Computed values

At the DFT-PBEsol level, the (11-20) surface of SnCd$_{2}$Se$_{2}$Te in P3m1, trigonal (6.3 Å film) shows a γ$_{surf}$ of 0.54 J/m².
According to DFT (r2SCAN), the (11-20) surface of AgBiPI in R3m, rhombohedral (8.1 Å film) (remark: doubtful: it includes the strain energy of another functional's geometry) has a γ$_{surf}$ of 0.15 J/m².
At the DFT (r2SCAN) level, the (010) surface of In$_{2}$AlP$_{2}$Sb in Imm2, orthorhombic (10.7 Å film) shows a γ$_{surf}$ of 0.68 J/m².
According to optB88-vdW, the (110) surface of Nb$_{2}$Mo$_{3}$ in C2/m, monoclinic (12.7 Å film) (remark: doubtful: it includes the strain energy of another functional's geometry) has a γ$_{surf}$ of 3.00 J/m².
At the CHGNet 0.3.0 (machine-learned potential) level, the (100) surface of Sr$_{2}$TiSnO$_{6}$ in I4/m, tetragonal (11.3 Å film) shows a γ$_{surf}$ of 0.86 J/m².
At the MACE-MPA-0 (machine-learned potential) level, the (11-20) surface of MoSiC2 in P63mc (6.1 Å film) shows a γ$_{surf}$ of 2.10 J/m².
At the vdW-DF-cx level, the (001) surface of HfVO$_{4}$ in P2$_{1}$, monoclinic (9.9 Å film) (remark: doubtful: it includes the strain energy of another functional's geometry) shows a γ$_{surf}$ of 2.75 J/m².
According to DFT-PBEsol, the (010) surface of ordered Sn$_{0.5}$Si$_{0.5}$O$_{2}$ in Cmmm, orthorhombic (9.7 Å film) has a γ$_{surf}$ of 1.35 J/m².
At the SevenNet-0 (machine-learned potential) level, the (110) surface of FePtGa$_{2}$ in P4/mmm, tetragonal (6.3 Å film) shows a γ$_{surf}$ of 0.95 J/m².
At the RPBE level, the (001) surface of HfTi2N3 in Immm (9.3 Å film) (remark: doubtful: it includes the strain energy of another functional's geometry) shows a γ$_{surf}$ of 2.46 J/m².
At the RPBE level, the (010) surface of ordered In$_{0.2}$Ga$_{0.4}$Al$_{0.4}$As in Imm2, orthorhombic (6.1 Å film) (remark: doubtful: it includes the strain energy of another functional's geometry) shows a γ$_{surf}$ of 0.53 J/m².
According to DFT-PBE, the (11-20) surface of BeGeAs$_{2}$ in P3m1, trigonal (7.6 Å film) (remark: doubtful: it includes the strain energy of another functional's geometry) has a γ$_{surf}$ of 0.61 J/m².
At the DFT-PBE level, the (111) surface of fcc Rh (8.9 Å film) shows a γ$_{surf}$ of 2.03 J/m².
At the DFT-PBE level, the (110) surface of zinc-blende GaBi (4.6 Å film) shows a γ$_{surf}$ of 0.26 J/m².
At the PET-OMat-S (machine-learned potential) level, the (001) surface of testibiopalladite (PdSbTe) (13.3 Å film) shows a γ$_{surf}$ of 0.37 J/m².
According to DFT-PBEsol, the (110) surface of CaHfIrZn in F-43m (4.7 Å film) has a γ$_{surf}$ of 0.84 J/m².